Within DFT-PBEsol, Mg2ZrSiO6 (space group Pmm2) is found to have a theoretical density of 3.691 g/cm3, a mean NN distance of 1.849 Å, an a of 3.662 Å, a b of 7.052 Å, a lattice parameter c of 4.599 Å and an avg. NN distance at the Si site (5 neighbors) of 1.762 Å. Within DFT-r2SCAN, La2ScAlO6 (space group P4/mmm) is found to have a theoretical density of 6.113 g/cm3, a mean NN distance of 2.075 Å, an a of 3.950 Å, a lattice parameter c of 7.762 Å and an avg. NN distance at the Sc site (6 neighbors) of 2.006 Å.